Simulation summary

Pb5C4Ge (R3m) by MS2 (remark: doubtful: it includes the strain energy of another functional's geometry) -> formation energy 1.4 eV/atom
Lu6ZnPbC2 (P4/mmm) by PET-MAD-S 1.6 (machine-learned potential) -> formation energy -0.6 eV/atom
HfTaC2 (R-3m) by PET-OMat-S (machine-learned potential) -> formation energy -0.9 eV/atom
Al4O5 (Cmcm) by PBE -> formation energy -2.4 eV/atom
TiV2NbSi4 (Pmm2) by PBEsol -> formation energy -0.4 eV/atom
MgSnGe2N4 (Cm) by PET-MAD-S 1.6 (machine-learned potential) -> formation energy -0.2 eV/atom
PbCdS2 (Pmn21) by PET-MAD-S 1.6 (machine-learned potential) (remark: doubtful: it relaxed to a cell whose proportions differ from the given one's by over 8%) -> formation energy -0.7 eV/atom
YSc2InAs4 (I4/mmm) by PBE -> formation energy -1.0 eV/atom